At the vdW-DF-C09 level, intermetallic TiV₃(100) surface (P4/nmm) (slab thickness = 8.9 Å) (remark: doubtful: it includes the strain energy of another functional's geometry) shows a γ_surf of 2.75 J m-2.
According to HSE06 hybrid DFT, intermetallic Au₅Cu₂(001) surface (C2/c) (slab thickness = 3.6 Å) (remark: doubtful: it includes the strain energy of another functional's geometry) has a γ_surf of 1.08 J m-2.
According to r2SCAN meta-GGA, the (100) surface of MnCo3 (I4/mmm) (5.2 Å film) (remark: doubtful: it includes the strain energy of another functional's geometry) has a γ_surf of 1.92 J m-2.
According to HISS, B₂NP(100) surface (Pmn2₁) (slab thickness = 7.2 Å) (remark: doubtful: it includes the strain energy of another functional's geometry) has a γ_surf of 0.23 J m-2.
According to DFT (PBEsol), the (100) surface of MnAl (Pmma) (8.5 Å film) has a γ_surf of 1.94 J m-2.
According to BEEF-vdW, a (100) slab of strontium gold arsenide (SrAuAs) (I4₁md) (slab thickness = 8.8 Å) (remark: doubtful: it includes the strain energy of another functional's geometry) has a γ_surf of 0.79 J m-2.
According to r2SCAN meta-GGA, MgGa₂GeN₄(100) surface (I4̄2m) (slab thickness = 4.6 Å) has a γ_surf of 3.23 J m-2.
At the HSE06 hybrid DFT level, intermetallic Pt₄Ni₅(100) surface (I4/mmm) (slab thickness = 7.8 Å) (remark: doubtful: it includes the strain energy of another functional's geometry) shows a γ_surf of 1.70 J m-2.
At the MACE-MPA-0 (machine-learned potential) level, ordered In₀.₅Ga₀.₅As₀.₅Sb₀.₅(110) surface (P4mm) (slab thickness = 10.8 Å) shows a γ_surf of 0.14 J m-2.
According to DFT (PBEsol), the (10-11) surface of Ta7Cr6 (R-3m) (8.4 Å film) has a γ_surf of 3.29 J m-2.
According to DFT (PBEsol), MnAsSe(001) surface (P2₁/c) (slab thickness = 8.0 Å) has a γ_surf of 0.85 J m-2.
According to HSE06 hybrid DFT, a (001) slab of strontium zirconium oxide (SrZrO₃) (C2/c) (slab thickness = 11.1 Å) has a γ_surf of 0.98 J m-2.
According to DFT (PBEsol), the (110) surface of Ta5Fe (P4/mmm) (9.0 Å film) has a γ_surf of 2.68 J m-2.
According to DFT (PBEsol), intermetallic NbGa(001) surface (I4₁/amd) (slab thickness = 14.8 Å) has a γ_surf of 2.43 J m-2.
According to DFT (PBEsol), a (100) slab of zirconium molybdenum germanide (Zr₂MoGe₂) (P4/mbm) (slab thickness = 6.8 Å) has a γ_surf of 2.44 J m-2.
According to PET-OMat-S (machine-learned potential), the (010) surface of Co6Ga5Al (Cmmm) (18.1 Å film) has a γ_surf of 1.37 J m-2.
According to PET-OMat-S (machine-learned potential), the (110) surface of MgIrRhAl (F-43m) (10.7 Å film) has a γ_surf of 1.82 J m-2.
At the HSE12s level, the (110) surface of TiNi4 (I4/m) (4.0 Å film) (remark: doubtful: it includes the strain energy of another functional's geometry) shows a γ_surf of 2.34 J m-2.
According to r2SCAN meta-GGA, SrAs₂O₆(101̄1) surface (P6₃/mcm) (slab thickness = 3.9 Å) has a γ_surf of 0.69 J m-2.
At the SCAN+rVV10 level, intermetallic WZnAl₂(100) surface (I4̄m2) (slab thickness = 5.5 Å) (remark: doubtful: it includes the strain energy of another functional's geometry) shows a γ_surf of 2.66 J m-2.
At the MS0 level, Ga₆PAs₅(100) surface (C2) (slab thickness = 17.9 Å) (remark: doubtful: it includes the strain energy of another functional's geometry) shows a γ_surf of 0.71 J m-2.
At the DFT (PBEsol) level, intermetallic La₆Ru₂Zn(010) surface (C2/m) (slab thickness = 10.5 Å) shows a γ_surf of 0.86 J m-2.
According to DFT (PBEsol), the (100) surface of Au3Cu (I4/mmm) (5.9 Å film) has a γ_surf of 1.33 J m-2.
At the r2SCAN+D3(BJ) level, the (100) surface of Cd2STe (Pmn21) (8.7 Å film) shows a γ_surf of 0.42 J m-2.
At the optB88-vdW level, intermetallic BaPtAl₂(112̄0) surface (R3m) (slab thickness = 8.7 Å) (remark: doubtful: it includes the strain energy of another functional's geometry) shows a γ_surf of 0.90 J m-2.
According to HSE06 hybrid DFT, intermetallic YCo₄Sn₆(100) surface (I4̄2m) (slab thickness = 9.9 Å) (remark: doubtful: it includes the strain energy of another functional's geometry) has a γ_surf of 0.59 J m-2.
According to r2SCAN meta-GGA, the (110) surface of MgBeSe2 (I-42d) (6.0 Å film) has a γ_surf of 0.54 J m-2.
At the PET-OMat-S (machine-learned potential) level, RbMgSbBr₆(112̄0) surface (P312) (slab thickness = 3.5 Å) (remark: doubtful: the cell's symmetry or starting geometry may have kept it from a lower structure) shows a γ_surf of 0.12 J m-2.
At the HSEsol level, ordered PbS₀.₄Se₀.₆(001) surface (Immm) (slab thickness = 10.6 Å) (remark: doubtful: it includes the strain energy of another functional's geometry) shows a γ_surf of 0.56 J m-2.
At the SevenNet-0+D3(BJ) (machine-learned potential) level, SrSbO₂Cl(100) surface (Cmcm) (slab thickness = 8.5 Å) shows a γ_surf of 1.07 J m-2.
At the r2SCAN meta-GGA level, a (101) slab of barium oxide (Ba₅O₄) (I4/m) (slab thickness = 9.3 Å) shows a γ_surf of 0.33 J m-2.
At the PET-OMat-S (machine-learned potential) level, intermetallic Co₂NiAl₃(112̄0) surface (P3m1) (slab thickness = 6.7 Å) shows a γ_surf of 1.50 J m-2.